Ta3Ru2 (R-3m, No. 166); r²SCAN; magnetic moment per atom: 0.00 μB per atom
Sr2CuSi (R3m); r2SCAN+rVV10; magnetic moment per atom: 0.00 μB per atom
PtSn3S8 (P-3m1, No. 164); HSE06+D3; magnetic moment per atom: 0.00 μB per atom
ZrSnN2 (R3m, No. 160); r²SCAN; magnetic moment per atom: 0.00 μB per atom
Rb3KBa4Ti4Nb4O24 (P3m1, No. 156); r²SCAN; magnetic moment per atom: 0.00 μB per atom
Ba2AgO4 (I4/mmm, No. 139); r²SCAN; magnetic moment per atom: 0.00 μB per atom
Ca2ZrN2 (P-3m1, No. 164); r²SCAN; magnetic moment per atom: 0.00 μB per atom
lead(II) arsenate (Pb3(AsO4)2) (P2_1/c, No. 14); r²SCAN; magnetic moment per atom: 0.00 μB per atom
BiIn2Se4 (Imma, No. 74); r2SCAN+rVV10; magnetic moment per atom: 0.00 μB per atom
Pb3Re3O11 (Pn-3, No. 201); r²SCAN; magnetic moment per atom: 0.00 μB per atom
W5O12F2 (Cmmm); r²SCAN (remark: the magnetic order is undecided); magnetic moment per atom: 0.11 μB per atom
Pb4Ti3VO12 (I4mm, No. 107); r²SCAN (remark: the magnetic order is undecided); magnetic moment per atom: 0.00 μB per atom
Na2SbAsSeS3 (P1, No. 1); r2SCAN+rVV10; magnetic moment per atom: 0.00 μB per atom
SrLa2Se2S2 (I2_12_12_1, No. 24); HSE; magnetic moment per atom: 0.00 μB per atom
Na3GaV2O4 (C2/m, No. 12); r²SCAN; magnetic moment per atom: 0.00 μB per atom
KSr3Ta4O12 (P-6m2); r²SCAN (remark: the magnetic order is undecided); magnetic moment per atom: 0.05 μB per atom
Ge3SiS8 (P-4m2, No. 115); r2SCAN+rVV10; magnetic moment per atom: 0.00 μB per atom
Na2AgCu3O6 (P-1, No. 2); r2SCAN+U; magnetic moment per atom: 0.00 μB per atom
Pb2BiCu3O7 (Pmmm, No. 47); r²SCAN; magnetic moment per atom: 0.00 μB per atom
Rb2LiSb (P6_3/mmc, No. 194); HSE06+D3; magnetic moment per atom: 0.00 μB per atom
La3BiO2Se (R3m); r2SCAN+rVV10; magnetic moment per atom: 0.00 μB per atom
Cu3GeTa2NbO11 (C222_1, No. 20); r2SCAN+U; magnetic moment per atom: 0.00 μB per atom
NiGaAlO4 (Imma, No. 74); r2SCAN+U+rVV10; magnetic moment per atom: 0.00 μB per atom
Cs2TlAs3P4 (Cmc2_1, No. 36); r2SCAN+rVV10; magnetic moment per atom: 0.00 μB per atom
Mg2TiS4 (Cmmm, No. 65); rev-vdW-DF2; magnetic moment per atom: 0.00 μB per atom
LiGaGe2Si5As2 (P1, No. 1); r2SCAN+rVV10; magnetic moment per atom: 0.00 μB per atom
MgZn4Be3Te8 (P-4, No. 81); r²SCAN; magnetic moment per atom: 0.00 μB per atom
CaCo5O10 (P-1); r2SCAN+U; magnetic moment per atom: 0.00 μB per atom
Bi8SiF6 (P422); r²SCAN; magnetic moment per atom: 0.00 μB per atom
Pt3TeSe3 (R3m, No. 160); vdW-DF3-opt2; magnetic moment per atom: 0.00 μB per atom
Bi2MgTe4 (R-3m, No. 166); vdW-DF-cx; magnetic moment per atom: 0.00 μB per atom
Si2(CN2)N2 (Aea2, No. 41); r²SCAN; magnetic moment per atom: 0.00 μB per atom